When PuOF [P4/nmm, No. 129] is calculated with r2SCAN+U, the net magnetization is 0.00 μB/atom.
When BaSr2MnCl8 [P2/m, No. 10] is calculated with r2SCAN+U+rVV10, the net magnetization is 0.42 μB/atom.
We ran DFT (r2SCAN) on VCr3 [Fm-3m] and found that its net magnetization is 0.12 μB/atom.
When EuLuCuS3 [Cmcm] is calculated with DFT (r2SCAN), the net magnetization is 1.17 μB/atom.